DFT results

compound, case, theory, remark, result
vacuum-separated ZrO2 (001) slab containing 6 cation layers and constructed from the monoclinic structure (space group P21/c), "biaxial strain ε = -1.5%, bare surfaces", r²SCAN+rVV10, not checked against measurements; the k-mesh can miss a band edge, mean IE of the two faces 7.49 eV; electron affinity averaged over both surfaces 3.47 eV; computed VBM–CBM gap (counting any surface states) 4.02 eV
"freestanding (001)-oriented Hf0.5Zr0.5O2 thin film 6 cation layers thick, cut from the ferroelectric orthorhombic Pca2_1 phase", "polar axis along c, alternating Hf and Zr planes, 3 H2O adsorbed on each surface and 1 H⁺ transferred from the positive to the negative surface per 26 Å² cell", r²SCAN+rVV10, not checked against measurements; some molecules are loosely bound and turn easily; sensitive to the arrangement of H; the k-mesh can miss a band edge, ionization potential of the positively poled surface 6.36 eV; IE of the P⁻ face 5.42 eV; E_vac − E_CBM at the positive polar face 1.77 eV; electron affinity of the negative polar surface 0.82 eV; computed VBM–CBM gap (counting any surface states) 4.60 eV